DFT results

Within r2SCAN, SnLa₂SrO₆ (R3) is found to have a hole mass (harmonic mean over directions) of 1.639 m_e.

TlLaO₃ (P6₃/mmc) was studied in r2SCAN (remark: without LO-TO splitting), where its highest zone-center phonon equals 587 cm-1.

stannite SnCdAg₂Se₄ ((110)-plane biaxial strain: +4.5%) was studied in PET-OMat-S (machine-learned potential), where its energy relative to the unstrained cell equals 24.29 meV/atom and its mean in-plane stress, positive in tension equals 2.893 GPa.

Within MN15-L, LiRbSeO₄ (F4̄3m) is found to have an electron effective mass of 0.94 m_e.

Within LDA, AlYGaSn (Pmmm) (remark: doubtful: it includes the strain energy of another functional's geometry) is found to have a formation energy of -0.50 eV/atom.

L12 Fe3Pt (Pm-3m) (+2.4% biaxial strain in the (110) plane) was studied in LDA (VWN), where its density of states within about 0.2 eV of the Fermi level equals 1.191 states/eV per atom, its mean Fermi velocity equals 2.917 10⁵ m/s, its spin polarisation near the Fermi level equals -54.45 % and its largest spin moment on one atom equals 2.694 μB. Measurements on unstrained Fe3Pt (ordered fcc, Pm-3m) find an ordered moment of 2.7 μB (for Fe).

BaCdCO3F2 (P63/m) was studied in r2SCAN (remark: doubtful), where its hole mass (harmonic mean over directions) equals 2.478 m_e.

Within r2SCAN, MnCdTe₂ (Pmm2) (remark: not the ground state; without LO-TO splitting) is found to have a highest zone-center phonon of 196 cm-1.